DFT results

r2SCAN+rVV10 predicts that PtS₃Se₃Sn₂ in P3m1, #156 (remark: doubtful: it includes the strain energy of another functional's geometry) has an energy of formation of -0.5 eV/atom. GGA-PBEsol predicts that AlB₂Ga₂P₅ in R3m, #160 has a transverse speed of sound in a polycrystal of 4.379 km/s and an elastic Debye temperature of 566.5 K.